First-principles data

a shorted capacitor of tetragonal (P42/nmc) Hf0.5Zr0.5O2 (100) between RuAl(110) electrodes, 8 cation planes thick, ordered alloy, clamped to the polar phase's lattice, pseudocubic indices, fourfold axis in the plane along the polar phase's long axis, CsCl-type RuAl strained to fit the film, abrupt single-domain model, at the narrower of its two interfaces by r²SCAN+rVV10 (remark: not checked against measurements) → surface density of contacts between the film's Zr and the electrode's Ru 6.3 per nm², shortest Zr(film)–Ru(electrode) distance 2.71 Å, average Zr–Ru contact length (Zr in the film, Ru in the electrode) 3.01 Å, surface density of contacts between the film's Hf and the electrode's Ru 8.8 per nm², shortest Hf(film)–Ru(electrode) distance 2.86 Å, average Hf–Ru contact length (Hf in the film, Ru in the electrode) 3.31 Å